{"formula": "Sb4Te2S", "sg": "R-3m", "xc": "rVV10", "lowest optical phonon at the zone centre (negative if imaginary) [cm⁻¹]": 26.90}
{"formula": "Li2NbVS4", "sg": "P-6m2", "xc": "PET-OMat-S (machine-learned potential)", "lowest optical phonon at the zone centre (negative if imaginary) [cm⁻¹]": 62.54}
{"formula": "Au5In", "sg": "P-62m", "xc": "SevenNet-l3i5 (machine-learned potential)", "lowest optical phonon at the zone centre (negative if imaginary) [cm⁻¹]": 24.32}
{"formula": "hexagonal Au1 C2 Ge1 Mo4", "sg": "P-6m2, hexagonal", "xc": "DFT (PBEsol)", "lowest optical phonon at the zone centre (negative if imaginary) [cm⁻¹]": 62.38}
{"formula": "MnRh2In", "sg": "P4/mmm", "case": "+2% biaxial strain in the (001) plane", "xc": "SevenNet-0 (machine-learned potential)", "lowest optical phonon at the zone centre (negative if imaginary) [cm⁻¹]": 113.6}
{"formula": "monoclinic Ag1 Co3 Cu4", "sg": "Cm, monoclinic", "xc": "PET-OMat-S (machine-learned potential)", "lowest optical phonon at the zone centre (negative if imaginary) [cm⁻¹]": 63.58}
{"formula": "PbBF5", "sg": "Pmn21", "xc": "SevenNet-0 (machine-learned potential)", "lowest optical phonon at the zone centre (negative if imaginary) [cm⁻¹]": -58.77}
{"formula": "Sc5SnTe4", "sg": "I4/m", "xc": "PET-OMat-S (machine-learned potential)", "lowest optical phonon at the zone centre (negative if imaginary) [cm⁻¹]": 42.37}
{"formula": "tetragonal Al2 Ni1 Pt2 Ru3", "sg": "P4/mmm, tetragonal", "xc": "PET-OMat-S (machine-learned potential)", "lowest optical phonon at the zone centre (negative if imaginary) [cm⁻¹]": 75.69}
{"formula": "orthorhombic Ge1 Ru5", "sg": "Cmmm, orthorhombic", "xc": "PET-OMat-S (machine-learned potential)", "lowest optical phonon at the zone centre (negative if imaginary) [cm⁻¹]": 42.58}
{"formula": "trigonal Hg2 Mg1 Te4 Zn1", "sg": "P3m1, trigonal", "xc": "PET-OMAD-S (machine-learned potential)", "lowest optical phonon at the zone centre (negative if imaginary) [cm⁻¹]": 16.49}
{"formula": "rhombohedral Co3 Mg2 Ti2", "sg": "R3m, rhombohedral", "xc": "EAM (force field)", "remark": "doubtful: it relaxed to a cell whose proportions differ from the given one's by over 8%", "lowest optical phonon at the zone centre (negative if imaginary) [cm⁻¹]": 44.95}
{"formula": "trigonal S6 Se4 Sn3 Ti2", "sg": "P3m1, trigonal", "xc": "PET-OMat-S+D3(BJ) (machine-learned potential)", "lowest optical phonon at the zone centre (negative if imaginary) [cm⁻¹]": 15.73}
{"formula": "cubic Ni7 V1", "sg": "Fm-3m, cubic", "xc": "DFT (PBEsol)", "lowest optical phonon at the zone centre (negative if imaginary) [cm⁻¹]": 113.0}
{"formula": "tetragonal C1 Co1 Fe2 Lu1", "sg": "P4/mmm, tetragonal", "xc": "DFT (PBEsol)", "lowest optical phonon at the zone centre (negative if imaginary) [cm⁻¹]": 139.9}
{"formula": "MgNi2Al", "sg": "P4/mmm", "xc": "MACE-MPA-0 (machine-learned potential)", "lowest optical phonon at the zone centre (negative if imaginary) [cm⁻¹]": 142.7}
{"formula": "orthorhombic Al1 Mg5 Ni6", "sg": "Immm, orthorhombic", "xc": "DFT (PBEsol)", "lowest optical phonon at the zone centre (negative if imaginary) [cm⁻¹]": 68.13}
{"formula": "tetragonal Hg2 Sb1 Zr1", "sg": "I-4m2, tetragonal", "xc": "DFT (PBEsol)", "lowest optical phonon at the zone centre (negative if imaginary) [cm⁻¹]": 50.83}
{"formula": "tetragonal Os1 Pd4 Sc5", "sg": "P4/mmm, tetragonal", "xc": "SevenNet-l3i5 (machine-learned potential)", "lowest optical phonon at the zone centre (negative if imaginary) [cm⁻¹]": 36.99}
{"formula": "tetragonal Al1 Ga2 N4 Y1", "sg": "I-4, tetragonal", "xc": "SevenNet-l3i5 (machine-learned potential)", "lowest optical phonon at the zone centre (negative if imaginary) [cm⁻¹]": 167.8}
{"formula": "rhombohedral Cu2 Pd3", "sg": "R-3m, rhombohedral", "xc": "MACE-MPA-0 (machine-learned potential)", "lowest optical phonon at the zone centre (negative if imaginary) [cm⁻¹]": 56.33}
{"formula": "trigonal La2 N3", "sg": "P-3m1, trigonal", "xc": "PET-OMat-S (machine-learned potential)", "lowest optical phonon at the zone centre (negative if imaginary) [cm⁻¹]": 89.50}
{"formula": "trigonal ordered Mg0.5Zn0.5Se", "sg": "P3m1, trigonal", "xc": "PBEsol+D3", "lowest optical phonon at the zone centre (negative if imaginary) [cm⁻¹]": 39.76}
{"formula": "tetragonal As1 Nb1", "sg": "I41md, tetragonal", "xc": "PET-OMat-S (machine-learned potential)", "lowest optical phonon at the zone centre (negative if imaginary) [cm⁻¹]": 144.5}